Calculated properties

| Crystal | System | Method | Remark | Log10 of the net rate per site in s⁻¹, ignoring competing reactions (150 °C) | Log10 of the net rate per site in s⁻¹, ignoring competing reactions (250 °C) | Log10 of the net rate per site in s⁻¹, ignoring competing reactions (350 °C) |
|---|---|---|---|---|---|---|
| bare Ru(0001) slab | reaction Ru(tmm)(CO)3 → C7H5O3Ru* + H* (by C-H scission; Ru(tmm)(CO)3 = tricarbonyl(trimethylenemethane)ruthenium) at a full inhibitor layer of benzenethiol (bound by PhSH → C6H5S* + ½ H2; 1.9 per nm²), 1.57 nm² cell, gas at 10 Pa | transition-state theory on optB88-vdW//r²SCAN+rVV10 | not checked against measurements; assumes that the H is carried off; the inhibitors move aside, over an unknown barrier; the top may be a constrained point on the way into the layer; with estimated vibrations | -8.0 | -6.7 | -5.8 |